(10-11)-oriented PbMo6S8 Chevrel phase surface by DFT-r2SCAN (remark: on (10−11), C next to Mo, H to S) → energy of CH4's fragments side by side in r2SCAN 1.18 eV
(131)-oriented MgPt4Au surface (Cmmm, #65) by DFT-r2SCAN (remark: on (131), nearest to Pt) → energy of CH4's fragments side by side in r2SCAN 0.12 eV
(101)-oriented Sc11Ge10 surface (I4/mmm, #139) by DFT-r2SCAN (remark: on the ScGe side of (101), nearest to Sc) → energy of CH4's fragments side by side in r2SCAN -0.88 eV
(10-12)-oriented BaAgP surface (P63/mmc, #194) by DFT-r2SCAN (remark: on (10−12), C next to Ba, H to P) → energy of CH4's fragments side by side in r2SCAN 0.94 eV
(110)-oriented MgIrIn4 surface (I4/mcm, #140) by DFT-r2SCAN (remark: on the first side of (110), C next to Ir and Mg, H to Ir) → energy of CH4's fragments side by side in r2SCAN 0.27 eV
Li3BaGe2 (C2/m), (100) surface by DFT-r2SCAN (remark: on (100), C next to Ba and Li, H to Ba and Ge) → energy of CH4's fragments side by side in r2SCAN 0.04 eV
(010)-oriented SiTe surface (Cmc21, #36) by DFT-r2SCAN (remark: on (010), next to Te) → energy of CH4's fragments side by side in r2SCAN 2.68 eV
Ti3Ga4 (P2/m), (11-3) surface by DFT-r2SCAN (remark: on (11−3), C next to Ti, H to Ga and Ti) → energy of CH4's fragments side by side in r2SCAN -0.03 eV
(210)-oriented SrGa2As2 surface (P2/m, #10) by DFT-r2SCAN (remark: on (210), C next to Ga, H to As) → energy of CH4's fragments side by side in r2SCAN 0.78 eV
MnAl3 (Cmcm), (001) surface by DFT-r2SCAN (remark: on (001), C next to Al, H to Mn) → energy of CH4's fragments side by side in r2SCAN 0.07 eV